First-principles data

compound  system  functional  remark  added area-specific resistance vs. the undoped boundary [fΩ m²]  specific resistance [fΩ m²]  mean probability of electron backscattering at the interface [%]  area-normalised Landauer conductance, G/A [×10¹⁵ S/m²]
silicon-containing Σ = 13 (510)[001] symmetrical tilt boundary in body-centred cubic W  interstitial site, solute coverage 1.3 atoms/nm²  r²SCAN + Landauer transport  this method missed its lab check on pure metals' clean boundaries; may not be converged  0.001  0.789  41.0  0.5189
Cu replacing Al at the Σ = 11 (113)[1-10] symmetrical tilt grain boundary in Cu3Au-type Al3Sc  boundary loaded with 0.9 solute atoms per nm²  r²SCAN + Landauer transport  this method missed its lab check on pure metals' clean boundaries; the solute hardly binds there; the solute's site lies off the boundary plane; may not be converged  0.050  1.79  50.6  0.2830